Calculated properties

[HSE06+D3] SbAsTe3 in C2/m (remark: without spin-orbit coupling): theoretical VBM–CBM gap = 0.15 eV